DFT results

- MnB<sub>2</sub>O<sub>4</sub> (space group P2<sub>1</sub>/c): r2SCAN+U theoretical density 4.00 g/cm³, signed distance to the hull of all other phases (positive above) 20 meV per atom
- Y4Al2N (space group I4/mmm): DFT (PBEsol) rigidity modulus 17 GPa, modulus of elasticity 47 GPa
- CdBeSi<sub>2</sub>N<sub>4</sub> (space group I-4): r2SCAN meta-GGA rigidity modulus 118 GPa, modulus of elasticity 297 GPa
- Ag3SnTe3 (space group P21/c): r2SCAN meta-GGA formation energy per atom -0.07 eV/atom
- tetragonal strontium bismuth tantalate: HSE06 hybrid DFT calculated bandgap energy 3.60 eV [lab value: SrBi2Ta2O9 (Cmc21): band gap 3.94 eV (photoconductivity)]
- BiScSe (space group P4/nmm): r2SCAN+rVV10 V/N 25.2 Å^3/atom
- orthorhombic yttrium orthoferrite (space group Pnma): HSE06 hybrid DFT calculated bandgap energy 3.63 eV [lab value: band gap 2.58 eV (indirect, n-type)]
- ZnBeS<sub>2</sub> (space group R3m): r2SCAN meta-GGA theoretical density 3.39 g/cm³, signed distance to the hull of all other phases (positive above) 51 meV per atom, energy of cohesion 3.85 eV/atom
- Sc<sub>2</sub>AgAl (space group P4/mmm): r2SCAN+rVV10 magnetic moment per atom 0.00 μB/atom
- GaZr3N2 (space group P63/mmc): HSE06 hybrid DFT calculated bandgap energy 0.00 eV
- Bi2GeO5 (space group Cmc21): DD-r2SCANH with spin-orbit coupling calculated bandgap energy 4.15 eV [lab value: Bi2GeO5 (orthorhombic, Cmc21): optical gap 3.35 eV (powder, nanostructure, from absorption edge near 370 nm, nanosheet microflowers, UV-vis diffuse reflectance)]
- K<sub>4</sub>Au<sub>8</sub>Ga (201) surface (space group C2/m): r2SCAN meta-GGA specific surface energy 0.54 J m-2
- Ba<sub>2</sub>Ga<sub>7</sub>Sn (space group P-4m2): r2SCAN+rVV10 V/N 23.2 Å^3/atom
- LiSnTe<sub>2</sub> (space group R-3m), elements: metals: r2SCAN meta-GGA minimum swap energy ΔE<sub>swap</sub> over pairs of unlike atoms 0.12 eV
- ScZr3 (space group Pm-3m), no spin: r2SCAN meta-GGA V/N 23.4 Å^3/atom
- La3Pd4Al7 (space group C2/m), (001) surface: r2SCAN+rVV10 specific surface energy 1.35 J m-2
- Ba5Nb5O17 (space group Immm): DFT (PBEsol) theoretical density 6.11 g/cm³, signed distance to the hull of all other phases (positive above) 4 meV per atom, N(E<sub>F</sub>) 0.10 per eV per atom
- massicot (lead(II) oxide), Ag<sub>Pb</sub>: r2SCAN+rVV10, against HSE06's band edges donor level below the CBM 2.12 eV, acceptor level above the VBM 0.99 eV, energy separation between the deepest defect level and the nearest band edge 0.99 eV
- CuNiPdO4 (space group P4122): r2SCAN meta-GGA theoretical density 6.63 g/cm³, signed distance to the hull of all other phases (positive above) 22 meV per atom, energy of cohesion 4.22 eV/atom, N(E<sub>F</sub>) 0.48 per eV per atom
- MgBeTe<sub>2</sub> (space group I-42d): HSE06 with spin-orbit coupling HSE06 band gap including spin-orbit coupling 2.57 eV, Δ<sub>SO</sub> (HSE06+SOC) 0.954 eV, HSE06 spin-splitting energy ΔE at the VBM 0.000 meV, linear-in-k spin-splitting parameter of the valence band edge from HSE06 0.00 eV Å, Rashba character of the spin texture around the valence band maximum in HSE06 0.00 %, CB-edge spin splitting Δ<sub>c</sub> from HSE06 0.000 meV
- AgMgGaSe<sub>3</sub> (51-2) surface (space group Cm): r2SCAN meta-GGA specific surface energy 0.41 J m-2
- calcium orthotellurate (space group R-3), V<sub>O</sub><sup>0</sup>: r2SCAN+rVV10 total magnetic moment change ΔM upon vacancy formation 0.00 Bohr magnetons
- WAl<sub>15</sub>Sb<sub>12</sub>As<sub>4</sub> (space group R3m): r2SCAN+rVV10 magnetic moment per atom 0.00 μB/atom
- Mn<sub>2</sub>Au<sub>5</sub> (space group C2/m): r2SCAN meta-GGA maximum local magnetic moment 4.28 Bohr magnetons, saturation magnetisation μ_0M_s 0.00 T, magnitude of the spin polarisation P at the Fermi energy 0.00 %, energy gain of the FM state over the most stable alternative spin configuration -21 meV per magnetic atom
- chalcopyrite silver aluminum telluride: the study of doping limits (r2SCAN+rVV10, against HSE06's band edges) E<sub>CBM</sub> − E<sub>pin</sub> for n-type doping 1.09 eV, p-type Fermi level limit above E<sub>v</sub> -0.20 eV
- BaIr<sub>2</sub>O<sub>6</sub> (space group P-31m): r2SCAN meta-GGA formation energy per atom -1.41 eV/atom
- RhSiTe (space group Pbca): r2SCAN meta-GGA theoretical density 7.51 g/cm³, signed distance to the hull of all other phases (positive above) 10 meV per atom, energy of cohesion 4.69 eV/atom
- CsPrO2 (space group P63/mmc): HSE06 hybrid DFT (remark: 4f levels left out) calculated smallest direct band-gap energy E<sub>g</sub>,dir 4.28 eV, calculated band gap with SOC 4.20 eV
- Ti<sub>4</sub>Cu<sub>2</sub>In<sub>5</sub> (10-2) surface (space group P2/m): r2SCAN meta-GGA specific surface energy 1.23 J m-2
- TaTc (space group Pm-3m): r2SCAN meta-GGA magnetic moment per atom 0.00 μB/atom
- cubic perovskite BaNbO3 (space group Pm-3m): r2SCAN meta-GGA rigidity modulus 99 GPa, modulus of elasticity 253 GPa
- SmHf<sub>2</sub>N<sub>3</sub> (space group I4/mmm): r2SCAN meta-GGA rigidity modulus 157 GPa, modulus of elasticity 384 GPa